First-principles data

compound, space group, system, method, remark, result
Ni-Cu compound Ni3Cu, "R-3m, No. 166", "(11-20) face, 6.2 Å thick film", MEAM (force field), -, E_surf 1.84 J/m^2
magnesium tantalum niobium oxide Mg8TaNb3O18, "P3, No. 143", -, DFT-HSE06, -, cell volume per atom 10.7 Å³ per atom
Hg2CdSe2Te, "Cmc21, No. 36", "(1 1 0) face, 19.8 Å thick film", DFT-r2SCAN, -, mean nearest-neighbour (NN) spacing 2.674 Å; slab thickness between the outermost nuclei 18.33 Å; minimum distance between any two atoms 2.591 Å
GeSSe, Pmm2, "sheet, 2 layers", HISS, doubtful, electron affinity (EA) 3.62 eV
BaPb4Te4S, Immm, -, PET-OMat-S (machine-learned potential), -, bulk modulus K 37 GPa
Gd-Au-Sn compound GdAuSn, "P63mc, No. 186", "(10-10) face, 12.1 Å thick film", DFT-r2SCAN, -, magnetic moment 2.44 μ_B/atom
Sb16TeSe5, "P2/m, No. 10", -, r2SCAN+rVV10, -, ΔHf -0.09 eV per atom
Y-Au-Sn compound Y6Au5Sn, "Cmmm, No. 65", "(0 1 0) face, 7.6 Å thick film", DFT-HSE06, -, theoretical electronic band gap 0.00 eV
In2AlBAs4, Amm2, -, DFT-r2SCAN, -, unit-cell parameter a 3.989 Å; cell length b 7.971 Å; c lattice constant 11.57 Å; mass density 5.118 g/cm3; mean nearest-neighbour (NN) spacing 2.332 Å; average distance between each As atom and its closest neighbour 2.252 Å
SnHgPb2Te2Se2, "P2/m, No. 10", -, DFT-r2SCAN, -, density of states within about 0.4 eV of the Fermi energy 0.234 states/eV per atom
Rh2Lu Laves phase, -, "neutral point defect N_i, Lu-rich case, periodic cell with 24 atoms", DFT-PBEsol, -, energy of formation 0.79 eV
SrCO3, "Imm2, No. 44", -, DSH, -, theoretical largest spacing between adjacent energy levels near the Fermi level 8.970 eV; theoretical electronic gap between occupied and empty levels 8.970 eV
Cu-Ti-Bi compound CuTi2Bi3, "P-4m2, No. 115", "neutral point defect Cu_Bi (8-fold site), relative to the pure elements, supercell of 24 atoms", DFT (LDA), doubtful: it includes the strain energy of another functional's geometry, energy of formation 1.96 eV
Na2YScSe4, P2/m, "neutral Y vacancy, 32-atom cell", HSE06+SOC, "doubtful: a hybrid seldom loses a moment, so this one has probably kept a false state from its start", theoretical largest spacing between adjacent energy levels near the Fermi level 2.130 eV; theoretical electronic gap between occupied and empty levels 0.000 eV; total magnetic moment per cell 0.002 μB; max. atomic spin moment ms 0.000 μB
KCoCl3, -, "(10-10) film, about 12 Å thick (on the ordered crystal's own axes), with Cs for the outermost K", HISS, -, max. atomic spin moment ms 2.700 μB
Sn4Pb4Se2Te3S3, "Pm, No. 6", -, PET-OMat-S (machine-learned potential), -, bulk modulus K 28 GPa
β-TaNO, "P21/c, No. 14", "point defect Lu_Ta, with 25% lutetium", r2SCAN+rVV10, doubtful, total magnetic moment per cell 0.400 μB; max. atomic spin moment ms 0.163 μB
Ag-Cu compound Ag5Cu, "P4/mmm, No. 123", "neutral point defect V_Ag (site 3 of 3), supercell of 24 atoms", DFT-HSE06, -, density of states within about 0.4 eV of the Fermi energy 0.233 states/eV per atom
In2TeSe, R-3m, -, MACE-MPA-0 (machine-learned potential), -, VRH shear modulus G 15.58 GPa; Young's modulus (Voigt–Reuss–Hill average) 41.04 GPa; second-order elastic constant C11 59.04 GPa; second-order elastic constant C12 27.23 GPa; second-order elastic constant C13 28.43 GPa; second-order elastic constant C33 50.78 GPa
Ca2Ti3O8, C2/m, "(110) surface, 10.4 Å film", BEEF-vdW, doubtful: it includes the strain energy of another functional's geometry, E_surf 0.81 J/m^2
Fe-Pd-Ni compound Fe2Pd3Ni, -, "slab model of the (100) surface, ~12 Å thick ({112} of the parent tetragonal lattice)", DFT-PBEsol, -, density of states within about 0.2 eV of the Fermi energy 0.829 states/eV per atom; electron spin polarization in an energy window around EF -61.38 %; max. atomic spin moment ms 3.259 μB
CsF2, I4/mmm, "K substituting for Cs, 1 in 18", DFT-HSE06, -, unit-cell parameter a 4.177 Å; c lattice constant 17.44 Å; average bond length at the dopant site (9 nearest neighbors) 3.137 Å; ΔV_atom/V_atom -1.206 %
hafnium indium nitride Hf3InN, "Cmcm, No. 63", "neutral point defect V_Hf (14-fold site), supercell of 30 atoms", optB88-vdW, -, density of states within about 0.4 eV of the Fermi energy 0.520 states/eV per atom
Ti-Mo-Al compound TiMo2Al, "F-43m, No. 216", "point defect Ni_Al, 1 out of 16", rev-vdW-DF2, -, density of states within about 0.4 eV of the Fermi energy 0.848 states/eV per atom
CaPtGeSi2, I4mm, "Pb substituting for Ge, 1 in 9", BLYP, doubtful: it includes the strain energy of another functional's geometry, energy of substitution 1.05 eV
In2B2As3Sb, "Cm, No. 8", "neutral point defect In_Sb, supercell of 48 atoms", N12, -, density of states within about 0.4 eV of the Fermi energy 0.147 states/eV per atom
Pd-Ag-Zn-In compound PdAgZnIn, "F-43m, No. 216", -, DFT-r2SCAN, -, unit-cell parameter a 6.435 Å
CaMgSbI, R-3m, "sheet, 1 layer", r2SCAN+D3(BJ), -, electron effective mass 0.27 m0
Ca6InO8, Fm-3m, -, r2SCAN+SOC, -, density of states within about 0.4 eV of the Fermi energy 0.649 states/eV per atom
Zr7TiN8, P4/mmm, "Nb substituting for Zr (site 2 of 3), 1 in 14", HISS, -, density of states within about 0.4 eV of the Fermi energy 0.263 states/eV per atom
mercury zinc selenide Hg3Zn2Se5, "Cm, No. 8", "point defect Li_Hg (site 2 of 3), 1 out of 9", MACE-MPA-0 (machine-learned potential), -, energy of substitution -1.62 eV
RhCo, P-3m1, -, DFT-PBEsol, -, magnetic moment 0.87 μ_B/atom